Simulation summary

- PbHgGe4Se4Te2 (No. 8): GGA-PBEsol mass density 7.195 g cm⁻³, average nearest-neighbor distance 2.782 angstrom, lattice parameter a 21.23 angstrom, lattice parameter b 4.094 angstrom, lattice parameter c 7.045 angstrom, β (conventional cell) 106.9 deg
- Cu4NaSe4 (No. 164): r2SCAN meta-GGA mass density 5.643 g cm⁻³, average nearest-neighbor distance 2.452 angstrom, lattice parameter a 3.993 angstrom, lattice parameter c 12.64 angstrom, mean Se–neighbor distance (4 nearest neighbors) 2.395 angstrom
- Rh2CoNb3 (No. 12): r2SCAN meta-GGA mass density 9.934 g cm⁻³, average nearest-neighbor distance 2.693 angstrom, lattice parameter a 9.600 angstrom, lattice parameter b 5.597 angstrom, lattice parameter c 7.394 angstrom, β (conventional cell) 113.9 deg
- Cu8Ru (No. 139): r2SCAN meta-GGA mass density 9.563 g cm⁻³, average nearest-neighbor distance 2.520 angstrom, lattice parameter a 7.644 angstrom, lattice parameter c 3.622 angstrom, mean Cu–neighbor distance (12 nearest neighbors) 2.550 angstrom
- AgRh3Ni4Pt (Cm): r2SCAN meta-GGA mass density 11.88 g cm⁻³, average nearest-neighbor distance 2.558 angstrom, lattice parameter a 11.29 angstrom, lattice parameter b 3.691 angstrom, lattice parameter c 7.993 angstrom, β (conventional cell) 134.7 deg
- Sn4Cd3HgSe8 (R3m): HSE06+D3 mass density 5.548 g cm⁻³, average nearest-neighbor distance 2.655 angstrom, lattice parameter a 8.371 angstrom, lattice parameter c 24.33 angstrom, mean Hg–neighbor distance (4 nearest neighbors) 2.649 angstrom, mean Cd–neighbor distance (4 nearest neighbors) 2.656 angstrom
- CdZn2Mg3S3Se3 (No. 8): HSE06 hybrid DFT mass density 3.771 g cm⁻³, average nearest-neighbor distance 2.441 angstrom, lattice parameter a 15.07 angstrom, lattice parameter b 4.062 angstrom, lattice parameter c 9.671 angstrom, β (conventional cell) 105.1 deg
- Ga3AlCu4Zr4 (No. 215): r2SCAN meta-GGA mass density 6.675 g cm⁻³, average nearest-neighbor distance 2.582 angstrom, lattice parameter a 5.970 angstrom, mean Cu–neighbor distance (8 nearest neighbors) 2.585 angstrom